[PBE0-D3(BJ)//ωB97X-D3(BJ)] gas-phase dissociative ionization e⁻ + Sb(OH)(OiPr)2 → Sb(OiPr)2 + OH⁺ + 2 e⁻ (remark: not checked against measurements): 0 K thermochemical threshold energy = 16.66 eV
[r2SCAN on HSE06 geometries] cubic GaAs, Co_Ga, charge -1, spin 3/2, about Td symmetry: net unpaired spin on all arsenic atoms combined = 0.43 electrons, net unpaired spin on all cobalt atoms combined = 2.38 electrons, net unpaired spin on all gallium atoms combined = 0.19 electrons
[r2SCAN on r2SCAN+rVV10 geometries] Zr2Al2O7 in non-crystalline form, one Kr atom, at one cell's lowest site, centred 2.19 Å from the nearest atom of the undisturbed glass, closest contact Kr to O 2.61 Å (remark: not checked against measurements; a learned potential made the glass; bonds of the glass change): solution energy E_sol (gas-phase reference, negative = bound) = 2.34 eV
[r2SCAN+rVV10] amorphous As2Se3, one CH4 molecule, at one cell's lowest site, centred 3.05 Å from the nearest atom of the undisturbed glass, closest contact H to As 2.98 Å, at rest (remark: a learned potential made the glass): highest harmonic eigenfrequency of the guest with the glass immobilised = 3110 cm^-1, 2nd highest harmonic eigenfrequency of the guest with the glass immobilised = 3110 cm^-1, rigid-host harmonic frequency ω of guest mode 3 (in descending order of frequency) = 3100 cm^-1, 4th highest harmonic frequency of the guest (host atoms fixed) = 2980 cm^-1, 5th highest harmonic frequency of the guest (host atoms fixed) = 1530 cm^-1, 6th highest harmonic frequency of the guest (host atoms fixed) = 1520 cm^-1